DFT results

Compound, System, Theory, Remark, Result
regular Si-O bond near the interface of SiO2 on the polar faces of GaN, "1.4 Å into the amorphous SiO2 from interface 2, the N face, (000-1), of GaN against SiO2, total charge 0, reaction: Si-O + H2 → Si-H + H-O", r²SCAN+rVV10, one path at one site in one model; the bonds that change differ from those named; may include a change elsewhere in the stack; not checked against measurements, ETS − EIS 2.99 eV; reverse reaction barrier 1.25 eV; reaction energy ΔEr (EFS − EIS) 1.74 eV
V_O near the GeO2/Ge(001) interface, "5.1 Å into the amorphous GeO2 from interface 2, total charge 0, reaction: Ge-Ge + HF → Ge-F + H-Ge", r²SCAN+rVV10, one path at one site in one model; may include a change elsewhere in the stack; not checked against measurements, ETS − EIS 1.23 eV; reverse reaction barrier 2.02 eV; reaction energy ΔEr (EFS − EIS) -0.79 eV
•Ga≡As3 defect near the Al2O3/In0.5Ga0.5As(110) interface, "0.8 Å into the In0.5Ga0.5As from interface 2, the lower (110) face of In0.5Ga0.5As against Al2O3, total charge 0, reaction: Ga-H → H in one of that atom's back bonds", DFT (r2SCAN), one path at one site in one model; the bonds that change differ from those named; not checked against measurements, ETS − EIS 1.43 eV; reverse reaction barrier 0.37 eV; reaction energy ΔEr (EFS − EIS) 1.06 eV
SiO2 on pseudomorphic Si0.75Ge0.25(110) with the in-plane lattice constant of Si, "Si dangling bond (backed by three Si, a centre of the Pb family) near the interface, 0.9 Å into the Si0.75Ge0.25 from interface 1, total charge 0, reaction: Si-H + HF → Si-F + H2", RPBE, one path at one site in one model; not checked against measurements, ETS − EIS 1.57 eV; reverse reaction barrier 2.04 eV; reaction energy ΔEr (EFS − EIS) -0.47 eV
a Si dangling bond (backed by three C) near the interface of SiO2 on the polar faces of 4H-SiC (model 3), "0.6 Å into the 4H-SiC from interface 1, the Si face, (0001), of 4H-SiC against SiO2, total charge -1, reaction: Si-H + H in a bond of the channel → bare Si + H2", HISS, one path at one site in one model; the bonds that change differ from those named; the same calculation in HSE06 missed its lab check, ETS − EIS 1.78 eV; reverse reaction barrier 1.01 eV; reaction energy ΔEr (EFS − EIS) 0.77 eV
Si DB backed by three O atoms near the Si(001)/SiO2 interface, "3.1 Å into the amorphous SiO2 from interface 1, total charge 0, reaction: Si• + HF → Si-F + H", r²SCAN+rVV10, one path at one site in one model; not checked against measurements, ETS − EIS 0.86 eV